{"compound": "ordered ZnS0.5Te0.5", "space_group": "R3m", "system": "(11-20) facet, thickness t = 6.1 Å", "lab value": "bulk ZnS0.5Te0.5 (alloy): band gap 2.36 eV", "method": "GGA-PBEsol", "computed band gap [eV]": 1.71}